When a tellurium-for-iodine substitution (Te_{I}) (next to 2 Cd) in CdZnI4 in #115 (site fraction 1/16) is calculated with r²SCAN+D3(BJ), the net spin moment of the cell is 1 μB and the largest spin moment on one atom is 0.527 μB.
When Nb4VC5 in C2/m is calculated with DFT (r2SCAN), the calculated band gap is 0.00 eV.
We ran MACE-MPA-0 (machine-learned potential) on Sr2UCu2S5 in #12 and found that its volume is 21.9 Å³ per atom.
We ran r²SCAN+D3(BJ) on a gallium-for-aluminum substitution (Ga_{Al}) in TiCuAl in #74 (site fraction 1/12) (remark: doubtful: it includes the strain energy of another functional's geometry) and found that its substitution energy is -0.05 eV.
We ran DFT (LDA) on a zirconium-for-indium substitution (Zr_{In}) (site 2 of 2) in InTeH in #1 (site fraction 1/8) (remark: doubtful: the moment doesn't fit the electron count, so bands are partly filled on this k-mesh) and found that its net spin moment of the cell is 0.809 μB and its largest spin moment on one atom is 0.625 μB.
When the Ti5In2Bi (100) surface in #139 (10.4 Å thick layer) is calculated with r²SCAN+rVV10, the density of states within about 0.2 eV of the Fermi level is 0.947 states/eV per atom.
We ran SevenNet-0 (machine-learned potential) on a cadmium-for-aluminum substitution (Cd_{Al}) (site 2 of 4) in Mo3Al8 in #12 (site fraction 1/24) (remark: doubtful: it relaxed to a cell whose proportions differ from the given one's by over 8%) and found that its substitution energy is 1.08 eV.
We ran SevenNet-0 (machine-learned potential) on Ca3SbBr3 in #221 and found that its shear modulus (Hill average) is 14.01 GPa, its Young's modulus (Hill average) is 36.97 GPa, its elastic constant C11 is 74.32 GPa, its elastic constant C12 is 14.05 GPa, its elastic constant C44 is 7.91 GPa and its Poisson's ratio (Hill average) is 0.320.
We ran hybrid DFT (HSE06) on Li3AcAsP in #12 and found that its volume is 19.6 Å³ per atom.
When a calcium-for-copper substitution (Ca_{Cu}) in L10 AuCu (site fraction 1/16) is calculated with vdW-DF3-opt1, the density of states within about 0.4 eV of the Fermi level is 0.314 states/eV per atom.
When a hafnium-for-yttrium substitution (Hf_{Y}) (13-fold site) in Y4Rh3Au in #123 (site fraction 1/16) is calculated with BEEF-vdW (remark: doubtful: it includes the strain energy of another functional's geometry), the substitution energy is 0.49 eV.
We ran hybrid DFT (HSE06) on the ZrNbO4 (110) surface in #109 (4.8 Å thick layer) (remark: doubtful) and found that its calculated smallest direct gap is 1.385 eV.
We ran HISS on the V4MoMn5 (101) surface in #123 (11.2 Å thick layer) and found that its density of states within about 0.2 eV of the Fermi level is 0.314 states/eV per atom.
When the MgPb6S7 (100) surface in #12 (12.9 Å thick layer) is calculated with DFT (LDA), the ionization energy is 4.83 eV.
We ran HSEsol on a neutral O interstitial in MgNiO3 in R-3 (40-atom cell) and found that its calculated widest gap near the Fermi level is 2.646 eV and its calculated gap between filled and empty levels is 2.646 eV.
When a silver-for-copper substitution (Ag_{Cu}) (site 2 of 2) in Cu3Al in #59 (site fraction 1/24) is calculated with DFT (r2SCAN), the density of states within about 0.4 eV of the Fermi level is 0.293 states/eV per atom.
We ran HSEsol on a neutral gold-site vacancy (V_{Au}) (next to 8 Au, 2 Ga and 2 Zn) in Au6ZnGa in #12 (supercell of 32 atoms) (remark: doubtful) and found that its density of states within about 0.4 eV of the Fermi level is 0.225 states/eV per atom.
When Sc3Ru2Pt in #123 is calculated with MACE-MPA-0 (machine-learned potential), the elastic constant C44 is 55.17 GPa, the Poisson's ratio (Hill average) is 0.303, the longitudinal speed of sound in a polycrystal is 5.207 km/s, the transverse speed of sound in a polycrystal is 2.765 km/s and the elastic Debye temperature is 358.8 K.
We ran optB88-vdW on D024 TiPd3 and found that its density of states within about 0.4 eV of the Fermi level is 0.546 states/eV per atom.
We ran DFT (r2SCAN) on a slab cut parallel to the (001) plane of NiAu (approximately 14 Å thick, with Ag on the outermost Au sites) and found that its density of states within about 0.2 eV of the Fermi level is 0.744 states/eV per atom, its spin polarisation near the Fermi level is -54.95 % and its largest spin moment on one atom is 0.717 μB.
We ran hybrid DFT (HSE06) on Ni8SnAs2 in #2 (remark: doubtful: it includes the strain energy of another functional's geometry) and found that its formation energy is -0.22 eV per atom.
We ran r²SCAN+D4 on a neutral S vacancy (site 2 of 5) in Cd5ZnS5Te in P3m1 (36-atom cell, from the pure elements) and found that its formation energy is 3.35 eV.
When a slab cut parallel to the (10-10) plane of MnNi5 (approximately 7 Å in thickness, {11-20}-oriented in the parent hexagonal frame, platinum in place of the outermost nickel) is calculated with vdW-DF-cx, the density of states within about 0.2 eV of the Fermi level is 1.598 states/eV per atom, the spin polarisation near the Fermi level is -16.86 % and the largest spin moment on one atom is 3.168 μB.
When the In3Sn (111) surface in #221 (13.6 Å thick layer) is calculated with DFT-PBEsol, the surface energy is 0.47 J/m².
We ran DFT (r2SCAN) on substitutional magnesium (Mg_{V}) in V in #229 (site fraction 1/32) and found that its lattice constant a is 2.995 Å, its mean distance from the doped site to its 8 nearest neighbours is 2.710 Å and its change in volume per atom is 1.277 %.
We ran SOGGA11 on neutral interstitial potassium (K_{i}) in KCdSbCl6 in #149 (relative to the pure elements, supercell of 27 atoms) (remark: doubtful: it includes the strain energy of another functional's geometry) and found that its formation energy is 1.13 eV.
When Re substituting for Fe in Be4FeSi in F-43m (25% Re) is calculated with hybrid DFT (HSE06), the calculated widest gap near the Fermi level is 0.606 eV and the calculated gap between filled and empty levels is 0.000 eV.
We ran vdW-DF2 on a sheet of LaH2Cl and found that its ionization energy is 6.81 eV.
We ran DFT (r2SCAN) on AgNO3 in P21212 and found that its lattice constant a is 3.885 Å, its lattice constant b is 6.469 Å and its lattice constant c is 5.237 Å.
When neutral antisite molybdenum on the bromine sublattice (Mo_{Br}) in Mo3S3Br in #148 (supercell of 28 atoms) is calculated with DFT (r2SCAN), the density of states within about 0.4 eV of the Fermi level is 0.462 states/eV per atom.
When a 2D sheet of HfS2 is calculated with WC, the electron affinity is 5.18 eV.
When a neutral indium-site vacancy (V_{In}) (site 3 of 4) in In3As2Sb in #25 (relative to the pure elements, supercell of 24 atoms) is calculated with SCAN (remark: doubtful: it includes the strain energy of another functional's geometry), the formation energy is 2.74 eV.